DFT results

optB86b-vdW run on In2Ga2Se3Te (Cm), -1% biaxial strain in the (100) plane finished: computed bandgap energy = 0.57 eV
DFT (PBEsol) run on Zn3HgS3Se (R3m) finished: B_0 = 69 GPa
rVV10 run on CuC4N3 (Ima2) finished: computed bandgap energy = 2.56 eV
DFT (PBEsol) run on In2O3 (C2/m), -1.5% uniaxial strain along [100] finished: computed bandgap energy = 0.62 eV [experiment: unstrained In2O3 (bixbyite, Ia-3): band gap = 2.93 eV]